First-principles data

formula & symmetry & theory & electron-phonon coupling constant \\
\hline
ordered Zr₀.₅Ti₀.₅Nb₂ & No. 164 & linear response in r2SCAN & 1.29 \\